Simulation summary

DD-PBE0 on HSE06 geometries predicts that a pair made of a Mn-on-Ga substitution and a missing N atom in wurtzite gallium(III) nitride [P63mc, #186] (charge +2, spin 3/2, about Cs symmetry, nucleus: Ga with 4 N at 1.93 to 1.99 Å, 3.17 Å from the atom with the most spin, mean of 2 alike) (remark: may be spin-contaminated) has a nuclear quadrupole coupling constant (NQCC) of gallium-69 of 11.7 MHz and an integrated spin magnetization in the atom's Voronoi volume of 0.009 electrons.